Al5 As2 P3 (R3m, no. 160) / DFT (PBE) / computed smallest direct gap: 2.178 eV
Ge1 O6 Si2 (C2, no. 5), +1.6% biaxial strain in the (010) plane, other dimensions held / rigid-ion Morse (force field) / lowest optical phonon at the zone centre (negative if imaginary): 124.4 cm⁻¹
Mn1 Ni2 (I4/mmm, no. 139) / PET-OMat-S (machine-learned potential) / energy of formation: -0.02 eV per atom
Al1 Ga1 Ta2 (Pmmm, no. 47), -0.75% biaxial strain in the (001) plane / SevenNet-0 (machine-learned potential) (remark: doubtful: it relaxed to a cell whose proportions differ from the given one's by over 8%) / energy relative to the unstrained cell: 0.617 meV/atom / mean in-plane stress, positive in tension: -0.750 GPa
Ge6 Hf1 Ta2 (C222, no. 21), -2% biaxial strain in the (100) plane / DFT (r2SCAN) / lattice constant a: 5.058 Å / lattice constant b: 8.468 Å / lattice constant c: 6.695 Å / density: 11.30 g/cm³ / mean distance to the nearest neighbour: 2.633 Å / shortest distance from Hf to its first shell of neighbours: 2.688 Å
H2 K1 Rb1 (P4/mmm, no. 123) / PBE+SOC / mean electron mass: 0.47 electron masses
Ge1 Sb2 Se4, two-dimensional crystal / DFT (PBEsol) (remark: doubtful) / electron affinity: 5.52 eV
Al2 Ga2 N5 Sc1 (C2/m, no. 12) / DFT (PBE) / lattice constant a: 9.902 Å / lattice constant b: 3.016 Å / lattice constant c: 7.393 Å / density: 5.313 g/cm³ / mean distance to the nearest neighbour: 2.060 Å